DFT results

| Crystal | Case | Theory | Remark | ¹⁷O quadrupole coupling C_Q (eQV_zz/h) [MHz] |
|---|---|---|---|---|
| InGaZnO4 in the amorphous phase | O atom (bonded to 1 In, 1 Ga and 1 Zn; to 1 In, 1 Ga and 2 Zn without the defect; 2.64 Å from the defect) at an O vacancy (charge +2; the missing O was bonded to 2 Ga and 1 Zn; nearest metals Ga at 2.1 Å, Zn at 2.2 Å, Ga at 2.6 Å, Zn at 3.0 Å and In at 3.2 Å) | LAK on r2SCAN geometries | such values missed their lab check; a learned potential made the glass | 3.22 |